Computed values

| compound | method | remark | rate per path of descending the step by a hop (25 °C) [s⁻¹] | rate per path of descending the step by a hop (100 °C) [s⁻¹] | rate per path of descending the step by a hop (250 °C) [s⁻¹] | rate per path of descending the step by a hop (400 °C) [s⁻¹] |
|---|---|---|---|---|---|---|
| single Pd adatom at a close-packed step of Ta(110) | transition-state theory on RPBE with PBEsol's prefactor | the same calculation in r2SCAN+rVV10 missed its lab check on barriers | 5.4e-05 | 0.11 | 660 | 82000 |
| single Mn adatom at a close-packed step of Al(100) | transition-state theory on RPBE with r²SCAN+rVV10's prefactor | the same calculation in r2SCAN+rVV10 missed its lab check on barriers; the adatom is metastable, as it's lower once it enters or rearranges the surface | 9e-05 | 0.22 | 1500 | 210000 |
| a single Al adatom at a B step (with a triangular microfacet) of Ir(111) | transition-state theory on RPBE with r²SCAN+rVV10's prefactor | the same calculation in r2SCAN+rVV10 missed its lab check on barriers | 6.6e+07 | 6e+08 | 7.3e+09 | 3e+10 |
| single Mn adatom at a close-packed step of Ag(100) | transition-state theory on RPBE with r²SCAN+rVV10's prefactor | the same calculation in r2SCAN+rVV10 missed its lab check on barriers | 730 | 65000 | 1.1e+07 | 1.9e+08 |
| single Mn adatom at a close-packed step of Pt(100) | transition-state theory on RPBE with r²SCAN+rVV10's prefactor | the same calculation in r2SCAN+rVV10 missed its lab check on barriers | 0.0096 | 8.3 | 18000 | 1.3e+06 |
| single Pd adatom at an A step (with a square microfacet) of Ru(0001) | transition-state theory on RPBE with PBEsol's prefactor | the same calculation in r2SCAN+rVV10 missed its lab check on barriers | 450 | 39000 | 6.5e+06 | 1.1e+08 |
| single Ni adatom at an A step (with a square microfacet) of Ti(0001) | transition-state theory on PBEsol | the same calculation in r2SCAN+rVV10 missed its lab check on barriers; the program warned about an electronic state | 1.5e-10 | 4.5e-06 | 0.58 | 390 |